First-principles data

Crystal	Space group	System	Method	Remark	Calculated band gap [eV]
TaMoAs2	P-3m1	(10-10) surface, 5.7 Å film	DFT-PBEsol	-	0.00
Nb2Cu(101) surface	I4/mcm, No. 140	film 7.6 angstroms in thickness	hybrid DFT (HSE06)	-	0.00
WSTe	P6_3mc, No. 186	atomically thin sheet, 1L	DFT (r2SCAN)	-	1.43
epsilon-Ti2N(101) surface	-	film 10.2 angstroms in thickness	DFT-PBEsol	-	0.00
Mg4ZrAg5(110) surface	P4/mmm, No. 123	film 4.5 angstroms in thickness	DFT (r2SCAN)	-	0.00
Cs2K2Mg4Sb3As	I4mm, No. 107	-	hybrid DFT (HSE06)	-	1.59
ZrCo4Ge6	I-42m	(001) surface, 12.8 Å film	hybrid DFT (HSE06)	-	0.00
Co2P2O7	P2_1/c, No. 14	-	hybrid DFT (HSE06)	not the ground state	4.79
Cs2MgCl4(100) surface	I4/mmm, No. 139	film 7.6 angstroms in thickness	hybrid DFT (HSE06)	-	5.01
CaPb4Te4Se	I4/m	-	SG4	-	1.07
Cs2HgSnTe4	I-42m, No. 121	-	HISS	-	1.73
LaRuNAs	P4/nmm	-	hybrid DFT (HSE06)	-	0.00